Computed values

NiMn2Te2 (Ibam); r2SCAN+rVV10 shifted to the HSE06 gap; real part of the refractive index for E ∥ a at 589 nm 4.70; n_b(589 nm) 4.31; real part of the refractive index for E ∥ c at 589 nm 4.26
Er2 Li3 Sc1 Se6 (C2/m, no. 12); r2SCAN shifted to the HSE06 gap; refractive index at 589 nm normal to the ab plane 2.57; n_b(589 nm) 2.76; real part of the refractive index for E ∥ a at 589 nm 2.76
LiSr2TaN3F (Pbca); r2SCAN shifted to the HSE06 gap; real part of the refractive index for E ∥ a at 589 nm 2.19; n_b(589 nm) 2.23; real part of the refractive index for E ∥ c at 589 nm 2.22
Br2 Cl2 Nb1 O1 Rb1 (C2, no. 5); r2SCAN+rVV10 shifted to the HSE06 gap; n_b(589 nm) 1.97; n (λ = 589 nm, E at 31° to a) 2.10; n at 589 nm along the indicatrix axis 50° from the crystallographic c axis 2.25
Ag3 Cu1 S2 (P1, no. 1); r2SCAN shifted to the HSE06 gap; RI at 589 nm (vibration direction 18° from b) 2.85; refractive index at 589 nm normal to the ab plane 3.02; n (λ = 589 nm, E at 34° to a) 3.54
CsMg(NH)(NH2) (Pnma); r2SCAN shifted to the HSE06 gap; real part of the refractive index for E ∥ a at 589 nm 1.78; n_b(589 nm) 1.79; real part of the refractive index for E ∥ c at 589 nm 1.84
As1 Ba2 Li2 Sb1 (P-6m2, no. 187); r2SCAN+rVV10 shifted to the HSE06 gap; RI at 589 nm (polarization ⊥ c) 3.93; real part of the refractive index for E ∥ c at 589 nm 3.64
H3 La1 O12 S3 (P6_3, no. 173); r2SCAN shifted to the HSE06 gap; RI at 589 nm (polarization ⊥ c) 1.57; real part of the refractive index for E ∥ c at 589 nm 1.58
C8H16N2O6S (C2/c, no. 15); r2SCAN+rVV10 shifted to the HSE06 gap; n (λ = 589 nm, E at 4° to a) 1.54; n_b(589 nm) 1.83; RI at 589 nm (close to the ab-plane normal) 1.89
Bi2 Cu1 O4 (I4cm, no. 108); r2SCAN shifted to the HSE06 gap; RI at 589 nm (polarization ⊥ c) 2.51; real part of the refractive index for E ∥ c at 589 nm 2.27
Br1 Cl1 Rb1 (I4/mmm, no. 139); r2SCAN+rVV10 shifted to the HSE06 gap; RI at 589 nm (polarization ⊥ c) 1.58; real part of the refractive index for E ∥ c at 589 nm 2.87
Sc1 Se2 (C2/m, no. 12); r2SCAN shifted to the HSE06 gap; n_b(589 nm) 3.22; n (λ = 589 nm, E at 23° to a) 3.42; n at 589 nm along the indicatrix axis 32° from the crystallographic c axis 4.01
C10H12F6NO2P (P-1, no. 2); r2SCAN+rVV10 shifted to the HSE06 gap; RI at 589 nm (vibration direction 46° from b) 1.46; n (λ = 589 nm, E at 33° to a) 1.87; n (λ = 589 nm, E along another direction 46° from b) 1.95
Ba3 Ge1 Se5 (Pnma, no. 62); r2SCAN+rVV10 shifted to the HSE06 gap; real part of the refractive index for E ∥ a at 589 nm 2.68; n_b(589 nm) 2.54; real part of the refractive index for E ∥ c at 589 nm 2.56
F8 Pb2 Rb1 Y1 (Pmmm, no. 47); r2SCAN shifted to the HSE06 gap; real part of the refractive index for E ∥ a at 589 nm 1.67; n_b(589 nm) 1.67; real part of the refractive index for E ∥ c at 589 nm 1.68
TlSr2OsO6 (P1); r2SCAN shifted to the HSE06 gap; n at 589 nm along the indicatrix axis 42° from the crystallographic c axis 2.65; n (λ = 589 nm, E at 9° to a) 3.09; RI at 589 nm (vibration direction 44° from b) 3.14
Cs2Se3 (Cmc21); r2SCAN+rVV10 shifted to the HSE06 gap; real part of the refractive index for E ∥ a at 589 nm 3.04; n_b(589 nm) 2.10; real part of the refractive index for E ∥ c at 589 nm 2.34
BiVO3F (P21/c); r2SCAN+U shifted to the HSE06 gap; n_b(589 nm) 2.05; n at 589 nm along the indicatrix axis 36° from the crystallographic c axis 2.09; n (λ = 589 nm, E at 54° to a) 2.23
Ag3 O4 P1 (C2/c, no. 15); r2SCAN shifted to the HSE06 gap; n (λ = 589 nm, E at 51° to a) 2.07; n_b(589 nm) 2.10; n at 589 nm along the indicatrix axis 25° from the crystallographic c axis 2.12; vs measured: Ag3 O4 P1 (cubic, H2_1 type): refractive index = 1.975 (at 589 nm)
Br8 Ga2 In1 K1 (P-3, no. 147); r2SCAN+rVV10 shifted to the HSE06 gap; RI at 589 nm (polarization ⊥ c) 1.91; real part of the refractive index for E ∥ c at 589 nm 1.96
C6H20CuN4O6 (P-1, no. 2); r2SCAN+rVV10 shifted to the HSE06 gap; n (λ = 589 nm, E at 20° to a) 1.52; n at 589 nm along the indicatrix axis 43° from the crystallographic c axis 1.57; RI at 589 nm (vibration direction 34° from b) 1.63
Rb4Y3SbS8 (R-3m); r2SCAN+rVV10 shifted to the HSE06 gap; RI at 589 nm (polarization ⊥ c) 2.59; real part of the refractive index for E ∥ c at 589 nm 2.35
Cs2 F1 H5 Si1 (I4mm, no. 107); r2SCAN shifted to the HSE06 gap; RI at 589 nm (polarization ⊥ c) 1.70; real part of the refractive index for E ∥ c at 589 nm 1.67
PdPtBr6 (P-31m); r2SCAN+rVV10 shifted to the HSE06 gap; RI at 589 nm (polarization ⊥ c) 2.19; real part of the refractive index for E ∥ c at 589 nm 3.10
Cl7 Ga1 Ge3 (C2/m, no. 12); r2SCAN+rVV10 shifted to the HSE06 gap; n at 589 nm along the indicatrix axis 28° from the crystallographic c axis 2.40; n (λ = 589 nm, E at 44° to a) 2.50; n_b(589 nm) 2.64
B1 Cu1 F5 (C2/c, no. 15); r2SCAN shifted to the HSE06 gap; n(589 nm) for E ⊥ bc 1.36; n_b(589 nm) 1.38; real part of the refractive index for E ∥ c at 589 nm 1.45
ferroelectric orthorhombic ZrO2; r2SCAN shifted to the HSE06 gap; real part of the refractive index for E ∥ a at 589 nm 2.16; n_b(589 nm) 2.23; real part of the refractive index for E ∥ c at 589 nm 2.17; vs measured: ZrO2 (phase not stated): refractive index = 2.19, refractive index = 2.2 (at 633 nm)
Ba2 S4 Ti1 (P2_1/c, no. 14); r2SCAN+rVV10 shifted to the HSE06 gap; n (λ = 589 nm, E at 23° to a) 2.43; n_b(589 nm) 2.46; n at 589 nm along the indicatrix axis 46° from the crystallographic c axis 2.47
F7 Hg1 Na3 (Cm, no. 8); r2SCAN shifted to the HSE06 gap; n (λ = 589 nm, E at 15° to a) 1.83; n_b(589 nm) 1.87; n at 589 nm along the indicatrix axis 19° from the crystallographic c axis 2.27
Bi2TeSe2 (Immm); r2SCAN+rVV10 shifted to the HSE06 gap; real part of the refractive index for E ∥ a at 589 nm 6.25; n_b(589 nm) 6.93; real part of the refractive index for E ∥ c at 589 nm 5.31
Ba1 Ge1 S3 (C2/m, no. 12); r2SCAN+rVV10 shifted to the HSE06 gap; n at 589 nm along the indicatrix axis 32° from the crystallographic c axis 2.26; n (λ = 589 nm, E at 33° to a) 2.42; n_b(589 nm) 2.42
Ag1 Br6 Na2 Ni1 (P1, no. 1); r2SCAN+U+rVV10 shifted to the HSE06 gap; n (λ = 589 nm, E at 25° to a) 1.23; n at 589 nm along the indicatrix axis 7° from the crystallographic c axis 1.73; RI at 589 nm (vibration direction 61° from b) 1.88